According to HSE, AlNi4 (001) in I4/m, no. 87 (5.3 Å film) has an E_vac − EF of 4.7 eV.

According to PET-OMat-S (machine-learned potential), MnPbAg2Cl6 in R-3, no. 148 has a stiffness matrix element C44 of 6.04 GPa, a VRH Poisson's ratio of 0.417, a polycrystalline longitudinal sound velocity of 2.973 km s⁻¹, a transverse sound velocity vt of the polycrystalline aggregate of 1.122 km s⁻¹ and a θD^el of 126.7 K.